Computed values

We ran r²SCAN-D4//ωB97X-D3(BJ) on the gas-phase ion-pair formation e⁻ + CHClBr2 → CClBr2⁺ + H⁻ + e⁻ (remark: not checked against measurements) and found that its thermodynamic threshold (T = 0 K) is 10.90 eV.
We ran B2GP-PLYP-D3(BJ)//ωB97X-D3(BJ) on the gas-phase ion-pair formation e⁻ + HfCp(OMe) → HfCp⁺ + OCH3⁻ + e⁻ (remark: not checked against measurements; a ground state's spin is unsure) and found that its thermodynamic threshold (T = 0 K) is 9.82 eV.
We ran ωB97M-V//ωB97X-D3(BJ) on O⁻ production by DEA to gas-phase RuO2F with RuOF as the neutral fragment (remark: not checked against measurements; unsure, as CCSD(T) disagrees; a ground state's spin is unsure) and found that its thermodynamic threshold (T = 0 K) is 2.82 eV.
When the gas-phase dissociative electron attachment e⁻ + ReMe4 → ReMe3⁻ + CH3 is calculated with PBE0-D3(BJ)//ωB97X-D3(BJ) (remark: not checked against measurements), the thermodynamic threshold (T = 0 K) is 2.29 eV.
When the gas-phase dissociative ionization e⁻ + RuCpH(CO)2 → RuCp(CO)2⁺ + H + 2 e⁻ is calculated with ωB97M-V//ωB97X-D3(BJ) (remark: not checked against measurements), the thermodynamic threshold (T = 0 K) is 9.94 eV.
When the gas-phase dissociative electron attachment e⁻ + AsCl2(OtBu) → AsCl(OtBu)⁻ + Cl is calculated with B2GP-PLYP-D3(BJ)//ωB97X-D3(BJ) (remark: not checked against measurements), the thermodynamic threshold (T = 0 K) is 1.97 eV.
When the gas-phase dissociative electron attachment e⁻ + MoCl4(NMe2) → MoCl3(NMe2)⁻ + Cl is calculated with PBE0-D3(BJ)//ωB97X-D3(BJ) (remark: not checked against measurements), the thermodynamic threshold (T = 0 K) is 0.26 eV.
When the gas-phase ion-pair formation e⁻ + MoEtCl4 → MoEtCl3⁺ (rearranged) + Cl⁻ + e⁻ is calculated with B2GP-PLYP-D3(BJ)//ωB97X-D3(BJ) (remark: not checked against measurements), the thermodynamic threshold (T = 0 K) is 6.76 eV.
When the gas-phase reaction e + Co(CO)(NO)(OH2) → H2O⁺ + Co(CO)(NO) + 2e is calculated with r²SCAN-D4//ωB97X-D3(BJ) (remark: not checked against measurements), the thermodynamic threshold (T = 0 K) is 13.25 eV.
We ran PBE0-D3(BJ)//ωB97X-D3(BJ) on the gas-phase dissociative ionization e⁻ + SiMe2I2 → SiMe2I⁺ + I + 2 e⁻ (remark: not checked against measurements) and found that its thermodynamic threshold (T = 0 K) is 9.93 eV.
When the gas-phase dissociative ionization e⁻ + SiMeCl3 → SiCl3 + CH3⁺ + 2 e⁻ is calculated with r²SCAN-D4//ωB97X-D3(BJ) (remark: not checked against measurements), the thermodynamic threshold (T = 0 K) is 13.82 eV.
We ran CCSD(T)//ωB97X-D3(BJ) on the gas-phase dissociative electron attachment e⁻ + SH(NEt2) → S(NEt2)⁻ + H (remark: not checked against measurements) and found that its thermodynamic threshold (T = 0 K) is 1.60 eV.